Simulation summary

- H-covered In0.5Ga0.5P(001)-2×2, reaction InCH3(g) + H* → InH(CH3)* (insertion in a surface bond) at a surface P atom, one H on each dimer, 1.28 nm² cell: r²SCAN+rVV10 (remark: one random arrangement of the alloy) length of the newly formed In-P bond in the product 2.62 Å, length of the newly formed In-H bond in the product 1.71 Å
- H-covered GaP(001), 2×2 reconstructed, reaction InCH3(g) + H* → InH(CH3)* (insertion in a surface bond) at a surface P atom, one H on each dimer, 1.18 nm² cell: r²SCAN+rVV10 length of the newly formed In-P bond in the product 2.64 Å, length of the newly formed In-H bond in the product 1.73 Å